Computed values

(2×2)-O/Ru(0001) (0.25 ML, hcp hollow), surface Ru atom (bonded to O and 9 Ru, and to In of the adsorbate; 1.2 Å below the adsorbate-free surface's top heavy atom; one of 3 alike) beside intact adsorbed InCl3, at a coverage of 0.99/nm² / r²SCAN+rVV10 (remark: partly dissociated, with a bond stretched by over 18%; at best metastable, as a reacted form is lower) / interatomic distance between bonded Ru and O atoms 2.00 Å / d_min(Ru–Ru) 2.56 Å / length of the longest ruthenium–ruthenium bond 2.85 Å / Ru(surface)-In(adsorbate) bond distance 2.90 Å